Calculations on LiScAs2O7 (C2, no. 5) (-1.2% axial strain in the [100] direction) with GGA-PBEsol yield an E_strain of 0.630 meV atom⁻¹ and an applied uniaxial stress (σ > 0 for tension) of -1.118 GPa.